Calculated properties

* amorphous InGaZnO4 quenched at 3 K/ps, H atom (of a hydroxyl; nearest O at 0.988 and 1.77 Å; its O has Zn at 1.97 Å (which has 4 O), Zn at 2.05 Å (4 O), In at 2.23 Å (6 O)) at interstitial H (charge +1; as a hydroxyl; nearest metals In at 2.3 Å, Zn at 2.4 Å, Zn at 2.4 Å, Ga at 2.7 Å and In at 2.8 Å): r²SCAN (remark: such values missed their lab check, which had only other elements; a learned potential made the glass; includes a lasting rearrangement of the glass) quadrupole coupling C_Q of ²H 0.224 MHz, field-gradient asymmetry η 0.02
* loss of one Br atom from adsorbed W(C2H4)Br to the W(110) surface, leaving W(C2H4)* and Br*: harmonic transition-state theory on optB88-vdW//rev-vdW-DF2 (remark: the same calculation in rev-vdW-DF2 missed its lab check on barriers) log10 of the forward rate constant in s⁻¹ (200 °C) 7.1, log10 of the forward rate constant in s⁻¹ (300 °C) 8.1, log10 of the forward rate constant in s⁻¹ (400 °C) 8.7, log10 of the backward rate constant in s⁻¹ (300 °C, per site at unit coverages) 11.4
* Al2O3 (amorphous, 7.2 surface F per nm²), F atom (bonded to Mo; F-Mo 1.80 Å) of intact adsorbed MoF6, coverage 0.90 × 10¹⁴ cm⁻²: r²SCAN+rVV10 (remark: one small patch, and a learned potential made the glass; the surface is metastable, as it has a lower form; at best metastable, as a reacted form is lower) height above the adsorbate-free surface's top heavy atom 2.8 Å
* c-Si, Sb_Si, +1 charge state, excluding phonon scattering by free carriers: HSE06 (partly with r²SCAN force constants) + T-matrix and Boltzmann transport (remark: the same calculation in r2SCAN missed its lab check on dopants that give free carriers) threshold defect concentration (lowering the lattice thermal conductivity at 300 K by 10%) 3.2e+18 cm⁻³, threshold defect concentration (lowering the lattice thermal conductivity at 300 K by 50%) 7.6e+19 cm⁻³
* ClF3 adsorbed on fluorinated β-Ga2O3(010) with 2.9 terminal and 8.7 bridging F per nm², molecular adsorbate, areal density 0.73 nm⁻²: r²SCAN+rVV10 (remark: the surface is metastable, as it has a lower form) deformation energy of the surface 0.54 eV, deformation energy of the adsorbate 0.59 eV, interaction energy of the deformed adsorbate and surface -2.58 eV, nonlocal dispersion term of the adsorption energy -0.25 eV, zero-point energy change on adsorption 0.04 eV, highest harmonic wavenumber of the adsorbate 724 cm-1
* (La, W) co-doped anatase TiO2 (2 La_Ti + 1 W_Ti in 8 f.u.), lowest-energy configuration found, zero stress, space group P1: r²SCAN+rVV10 (remark: not checked against measurements; the anatase cell is probably only metastable; the anatase cell is partly reconstructed) mean bond length of Ti 1.923 Å, shortest bond of Ti 1.791 Å, effective coordination number of Ti 5.2, largest displacement of Ti from its ideal site 0.86 Å, mean bond length of La 2.426 Å, shortest bond of La 2.288 Å
* acetylacetonate adsorbates on ruthenium (0001), 1.59 nm² cell, acac: acetylacetonate: r²SCAN+rVV10//rev-vdW-DF2 (remark: not checked against measurements) mean formation energy per adsorbate (0.6 per nm², against CH4(g), H2O(g) and H2(g)) 3.92 eV, mean formation energy per adsorbate (1.3 per nm², against CH4(g), H2O(g) and H2(g)) 3.94 eV, mean formation energy per adsorbate (1.9 per nm², against CH4(g), H2O(g) and H2(g)) 3.98 eV, mean formation energy per adsorbate (2.5 per nm², against CH4(g), H2O(g) and H2(g)) 4.17 eV, mean formation energy per adsorbate (3.1 per nm², against CH4(g), H2O(g) and H2(g)) 4.36 eV, mean formation energy per adsorbate (3.8 per nm², against CH4(g), H2O(g) and H2(g)) 4.67 eV
* interfacial Ru in the Cu(111)/SiO2(0001) coincidence interface (crystalline SiO2, α-quartz structure, O-terminated), one solute per 0.66 nm² of interface, lattice-matched at 4:1 surface cells with a 0° twist, mismatch strain of 2.8% and 2.8% taken up by SiO2: r²SCAN (remark: not checked against measurements; an idealized interface, with no sites tried inside the SiO2; the conductor would break within itself first; the bare oxygen-rich face may have a lower form) free-surface segregation energy from a substitutional site in bulk Cu (negative if bound) (solute on the Cu fracture surface) -0.43 eV
* H atom transfer from adsorbed CH3C to the Al-terminated Al3Ta(110) surface, leaving CH2C*: rev-vdW-DF2 C-H distance in the transition state (breaking bond) 1.58 Å, magnitude of the transition state's imaginary frequency (rigid slab) 658 cm-1, zero-point correction to the forward barrier -0.14 eV
* pristine Cu(111), surface Cu atom (bonded to 9 Cu, and to Cl of the adsorbate; 0.1 Å above the adsorbate-free surface's top heavy atom; one of 6 alike) beside reacted GaCl3 (split into ClGa (on Cu) and 2 × Cl (on Cu)), coverage 1.14 × 10¹⁴ cm⁻²: RPBE ΔSCF on r²SCAN+rVV10 geometries (remark: its lab check passed, but had no case like this; other products may be lower) core-level Cu 2p3/2 binding energy (from the Fermi level, calibrated to one measured line) 932.57 eV, core-level Cu 2p3/2 binding-energy shift (relative to the substrate's own line) -0.24 eV
* Al [Fm-3m], N_i, supercell with 108 lattice sites: r²SCAN (remark: not checked against measurements) site preference energy (by which it's more stable than N off-centre on a vacant Al site, with any replaced atom going to the bulk) 0.78 eV
* amorphous indium-gallium oxide (1:2 In:Ga), O atom (bonded to 4 Ga; 3.54 Å from the defect) at interstitial H (charge -1; as a hydroxyl; nearest metals Ga at 2.4 Å, In at 2.5 Å, In at 2.8 Å, Ga at 2.9 Å and Ga at 3.0 Å): HSE06 on r²SCAN geometries (remark: such values missed their lab check; a learned potential made the glass; it may ionize in a larger cell; metals trap two of the electrons, and in HSE06 such forms are almost never as stable as charge +1) quadrupole coupling C_Q of ¹⁷O 2.02 MHz
* free-standing (111) slab of polar orthorhombic (Pca21) ZrO2 with 5 cation layers, c as the polar axis, biaxial strain of +3%, no adsorbates: r²SCAN+rVV10 (remark: not checked against measurements) mean bond length of O bound to 2 cations (at the polarization's negative face) 2.03 Å, mean Bader charge of O bound to 2 cations (at the polarization's negative face) -1.28 e, mean bond length of O bound to 3 cations (at the polarization's negative face) 2.20 Å, mean Bader charge of O bound to 3 cations (at the polarization's negative face) -1.35 e, mean bond length of O bound to 4 cations (at the polarization's negative face) 2.23 Å, mean Bader charge of O bound to 4 cations (at the polarization's negative face) -1.33 e
* Ge(GeH3)(OH)2-GeH3 + HCl reaction in water (Ge-Ge cleavage, Ge cluster model), 1 M pre-complexed etchant, +3 explicit H2O, direct reaction, no adduct formed: r²SCAN-D4/SMD//B3LYP-D4 (remark: this method missed its lab check; in ωB97M-V/SMD it lies below a neighboring minimum, so is no barrier from that side) Gibbs energy of the second transition state relative to the separated reactants (2 H transfers, 25 °C) 109.0 kJ/mol
* amorphous In-Ga-Zn oxide (In:Ga:Zn = 1:1:2), O atom (bonded to 2 In and 2 Zn; 3.62 Å from the defect) at an O vacancy holding two H (charge +2; as one H on metal and a hydroxyl; the missing O was bonded to 3 In and 1 Zn; nearest metals Zn at 1.9 Å, In at 2.0 Å, In at 2.3 Å, In at 2.9 Å and Zn at 3.7 Å): HSE06 on r²SCAN geometries (remark: such values missed their lab check; a learned potential made the glass) quadrupole coupling C_Q of ¹⁷O 2.47 MHz
* isolated slab of 6 cation layers cleaved from bulk rutile SnO2 (P42/mnm) along the (100) plane, equilibrium in-plane lattice, per-area values based on the as-cut area, adsorbate-free: one-shot HSE06 on r²SCAN+rVV10 orbitals and geometries (remark: not checked against measurements; a one-shot gap may be too wide; the k-mesh can miss a band edge) electron affinity (from the bulk band edge, mean of both faces) 6.49 eV